First-principles data

## baddeleyite (ZrO2), Gd on the Zr site
r²SCAN with HSE06 band edges results
remark: a further charge may be stable; this method missed its lab check
only stable charge state: -1 e

## zinc-blende GaAs in F-43m, In on Ga's site
HSE06 results
only stable charge state: 0.00 e

## zinc-blende InP, Y on the In site
DD-RSH-CAM results
only stable charge state: 0.00 e

## zinc-blende SiC, O interstitial
DD-RSH-CAM results
remark: a further charge may be stable; a lower state may be missing; this method missed its lab check
only stable charge state: 0.00 e

## α-GeTe in R3m, rhombohedral, Se on the Te site
DD-RSH-CAM results
remark: this method missed its lab check
only stable charge state: 0.00 e

## alpha-SnO in P4/nmm, tetragonal, Ru on the Sn site
HSE06 results
remark: this method missed its lab check
only stable charge state: 0.00 e

## rhombohedral BaTiO3, Sr on the Ba site
r²SCAN with HSE06 band edges results
remark: a further charge may be stable
only stable charge state: 0.00 e

## CuAu-ordered GaAlAs2 in P-4m2, Y on Ga's site, an ordered alloy
DD-RSH-CAM results
only stable charge state: 0.00 e